Calculated properties

r²SCAN+rVV10 run on polar orthorhombic (Pca21) HfO₂ with Y on 12.5% of the cation sites and compensating vacancies on 3.12% of the O sites, stress-free, one quasi-random Hf28Y4O62 cell, uniform polarization reversal with oxygen crossing the cation planes, through Pbcm finished: cell volume per cation at the saddle point = 33.36 Å3, computed electronic band gap (at the transition state) = 3.80 eV
r²SCAN ΔSCF on HSE06 geometries run on o-Hf₀.₅Zr₀.₅O₂(100)/a-SiO₂ heterostructure, O atom (bonded to 2 Si at 1.60 to 1.63 Å with an angle of 139°; 2.0 Å into the amorphous SiO2 from the interface) in a stack (remark: atoms' shifts narrowly missed their lab check; one small model of the interface; the alloy is an ordered stand-in; includes this model's interface dipole) finished: O 1s XPS chemical shift referenced to the mean line in the interior of the orthorhombic Hf₀.₅Zr₀.₅O₂ = 1.14 eV
r2SCAN run on B substituting for Si at the coincidence interface of tetragonal MoSi2(110) with Si-terminated 3C-SiC(111), one solute atom per 0.71 nm², matched at 4:9 surface cells, rotated by 0.1°, SiC strained by -2% and -2.3% (remark: not checked against measurements; an idealized interface, with no sites tried inside the SiC) finished: E_seg^FS, substitutional solute from bulk MoSi₂ to the MoSi₂ fracture surface (negative = bound) = -0.41 eV
r2SCAN run on cubic GaAs (No. 216), Mg_Ga substitutional defect in the Ga core of a pure-edge Lomer dislocation, Burgers vector 1/2⟨110⟩, line along ⟨110⟩, glide plane (001), core structure: 5/7 ring, one defect per 16.0 Å of line (remark: this method missed its lab check in Si; includes the potential of a charged line, which depends on the cell; the crystal between the cell's cores is strongly sheared) finished: E_b to the dislocation (E_b > 0 attractive), E_F − E_VBM = 0.24 eV = 0.41 eV, E_b to the dislocation (E_b > 0 attractive), E_F − E_VBM = 0.37 eV = 0.41 eV
ωB97M-V//r²SCAN+rVV10 with a CCSD(T) cluster correction run on H-covered Si(001)-2×1, strained by −1.5% in its plane, reaction PH3(g) + H* → PH2* + H2(g) (exchange with a surface group; the two bonds swap partners) at a surface Si atom, 2.29 nm² cell (remark: not checked against measurements) finished: adsorption energy before reaction (negative if bound) = -0.25 eV, ΔE_rxn from the separated reactants to the separated products = -0.24 eV, reaction energy from separated reactants to adsorbed products, before desorption = -0.29 eV, energy required to desorb the gaseous product = 0.04 eV
CCSD(T)//PBE0-D3(BJ) run on the gas-phase reaction SiH3(NiPr2) → SiH(NiPr2) + H2 (remark: the same calculation in ωB97M-V missed its lab check) finished: ΔH^‡(298 K), single step = 252.6 kJ/mol
LAK on r²SCAN geometries run on a-InGaZnO₄ at a low density of 5.53 g/cm³, O atom (bonded to 2 Ga and 1 Zn; 3.28 Å from the defect) at interstitial H (charge -1; as H on metal; nearest metals Zn at 1.6 Å, Zn at 1.7 Å, Zn at 2.5 Å, Zn at 2.9 Å and Zn at 3.1 Å) (remark: such values missed their lab check; a learned potential made the glass; usually not the lowest form at this charge; includes a lasting rearrangement of the glass) finished: electric quadrupole coupling constant C_Q of the O-17 nucleus = 4.70 MHz
HISS run on hexagonal GaN, H interstitial complexed with Li on the Ga site (Hᵢ–Li(Ga)), net spin 2 μB at charge +1 and 1 μB at charge 0 (remark: from an extrapolated curve; such barriers missed their lab check, and real ones can be far lower) finished: classical barrier for electron capture at charge state +1 (configuration-coordinate diagram) = 2.09 eV
r²SCAN-D4//ωB97X-D3(BJ) run on gas-phase electron-impact dissociative ionization CHI + e⁻ → H⁺ + CI + 2e⁻ (remark: a ground state's spin is unsure) finished: thermochemical threshold E_th(0 K) = 16.90 eV
RPBE run on CuAl (C2/m), Ru on Al's site, the 4i Al site whose nearest neighbor is Cu at 2.50 Å, cell with β = 125° (remark: not checked against measurements) finished: E_f − E_f,min for Ru sites, Cu-rich limit bounded by zero native defect formation energy = 2.34 eV, E_f − E_f,min for Ru sites, Al-rich limit bounded by zero native defect formation energy = 3.14 eV, relative formation energy of Ru (most stable site = 0) at chemical potentials midway between the two limits = 2.74 eV
ωB97X-D3(BJ) run on gaseous W(O)H2⁻, doublet, anion of: dihydridooxotungsten (remark: a ground state's spin is unsure) finished: zero-point energy = 0.380 eV
ωB97M-V/SMD//B3LYP-D4 run on second transition state in the aqueous cleavage of the Si-Si bond of SiH2(OH)-Si(SiH3)(GeH3)2 (a cluster model of SiGe) by OH⁻, 3 further explicit waters, etchant at 1 mol/L, direct path with no adduct; at this point: H transfer finished: IAO atomic charge at the Si centre = 1.35 e, IAO charge q(Si) of the leaving atom = -0.22 e